DFT results

Q: What does DFT-HSE06 give for substitutional indium on the gallium site complexed with substitutional iron on the gallium site in β-gallium oxide (charge +1, spin 2, on the Ga site with 6 O at a mean 2.00 Å and the Ga site with 6 O at a mean 2.00 Å, about C1 symmetry, nucleus: Fe with 6 O at 1.82 to 2.10 Å, part of the defect and with the most spin) (remark: transition-metal guests' couplings missed their lab check; the ground state is unsure; the orbital term is left out, and may be large)?
A: The isotropic ⁵⁷Fe hyperfine coupling a is -17.0 MHz and the axial ⁵⁷Fe hyperfine coupling b (A∥ = a + 2b) is 3.13 MHz.

Q: What does PBEsol on HSE06 geometries give for substitutional iron on the germanium site in rutile germanium dioxide (charge +1, spin 3/2, about D2h symmetry, nucleus: Fe with 6 O at 1.84 to 1.88 Å, part of the defect and with the most spin) (remark: transition-metal guests' couplings missed their lab check; not a gapped ground state in this method; the orbital term is left out, and may be large)?
A: The isotropic ⁵⁷Fe hyperfine coupling a is -11.9 MHz and the axial ⁵⁷Fe hyperfine coupling b (A∥ = a + 2b) is -0.57 MHz.